{"formula": "YPd3(100) [Pm-3m] on top of TiGa3(001) [I4/mmm]", "xc": "r2SCAN+rVV10", "ideal work of separation (W_sep) [J/m²]": 3.66, "shortest interatomic distance across the interface [Å]": 2.47, "work function of the film minus that of the substrate [eV]": 0.200}
{"formula": "Mg(0001) [P63/mmc]/InSe(0001) [P63/mmc]", "xc": "r2SCAN+rVV10 with HSE06 band edges", "remark": "this method failed a lab check: a barrier's change between two metals on one substrate", "Ec − EF at the interface [eV]": -0.320, "EF − Ev at the interface [eV]": 1.44}
{"formula": "Pm-3m HoHg(100) on P63/mmc Ti2AlC(0001), fit 2", "xc": "r2SCAN+rVV10", "ideal work of separation (W_sep) [J/m²]": 3.29, "shortest interatomic distance across the interface [Å]": 2.73, "work function of the film minus that of the substrate [eV]": -0.459}
{"formula": "Ni(111) on rutile-structured GeO2(100)", "xc": "r2SCAN+rVV10", "film–substrate separation [Å]": 1.46}
{"formula": "P4/mmm TiAlN2(001) [rock salt (100)] on F-43m BeS(110)", "xc": "r2SCAN+rVV10", "remark": "this method failed a lab check: work of separation", "ideal work of separation (W_sep) [J/m²]": 0.814}
{"formula": "Fm-3m Rh(100) on Pm-3m KMnF3(100)", "xc": "r2SCAN+rVV10 with HSE06 band edges", "remark": "this method failed a lab check: a barrier's change between two metals on one substrate", "Ec − EF at the interface [eV]": 3.47, "EF − Ev at the interface [eV]": 1.60}
{"formula": "In0.9375Ga0.0625As0.6875P0.3125–In0.6875Ga0.3125As0.6875P0.3125 heterointerface, coherently strained to (001)-oriented InP", "xc": "HSE06 with spin–orbit coupling", "band offset CBM(second layer) − CBM(first layer) [eV]": 0.0578, "band offset VBM(first layer) − VBM(second layer) [eV]": 0.0812, "theoretical energy gap of the first layer [eV]": 0.653, "theoretical energy gap of the second layer [eV]": 0.792}
{"formula": "SrRuO3(010) [Pnma] on top of SrSnO3(010) [Pnma]", "xc": "r2SCAN+rVV10", "remark": "this method failed a lab check: work of separation", "ideal work of separation (W_sep) [J/m²]": 3.16}
{"formula": "TaS2(0001) [P63/mmc]/Cu2HgGeS4(001) [I-42m]", "xc": "r2SCAN+rVV10 with HSE06 band edges", "remark": "this method failed a lab check: a barrier's change between two metals on one substrate", "Ec − EF at the interface [eV]": 0.624, "EF − Ev at the interface [eV]": 0.460}
{"formula": "Al5C3N(0001) [P63/mmc]/Ge(100) [Fd-3m] stack", "xc": "r2SCAN+rVV10 with HSE06 band edges", "band offset VBM(film) − VBM(substrate) [eV]": -1.59, "band offset CBM(film) − CBM(substrate) [eV]": 0.0448}
{"formula": "monolayer MoTe2 on Ta2Se", "xc": "r2SCAN+rVV10 with HSE06 band edges", "remark": "this method failed a lab check: a barrier's change between two contacts, against spectra", "Ec − EF at the interface [eV]": 0.306, "EF − Ev at the interface [eV]": 1.07}
{"formula": "R3m GeTe(11-20) on Fm-3m PbSe(110)", "xc": "r2SCAN+rVV10 with HSE06 band edges", "band offset VBM(film) − VBM(substrate) [eV]": 0.527, "band offset CBM(film) − CBM(substrate) [eV]": 0.921}
{"formula": "Ag(111) [Fm-3m] on top of Rb2Se3(110) [Cmc21]", "xc": "r2SCAN+rVV10", "shortest interatomic distance across the interface [Å]": 2.63, "interfacial dipole shift [eV]": 1.05}
{"formula": "HfN(100) [Fm-3m] on top of Sc2O2S(0001) [P63/mmc]", "xc": "r2SCAN+rVV10", "shortest interatomic distance across the interface [Å]": 2.06, "interfacial dipole shift [eV]": -0.733}
{"formula": "F-43m GaAs(110) on I-42d CuInS2(101), fit 2", "xc": "r2SCAN+rVV10 with HSE06 band edges", "band offset VBM(film) − VBM(substrate) [eV]": 0.379, "band offset CBM(film) − CBM(substrate) [eV]": 0.496}
{"formula": "InF3(10-14) [R-3c]/MgCN2(11-20) [R-3m] stack", "xc": "r2SCAN+rVV10 with HSE06 band edges", "band offset VBM(film) − VBM(substrate) [eV]": -4.39, "band offset CBM(film) − CBM(substrate) [eV]": -2.97}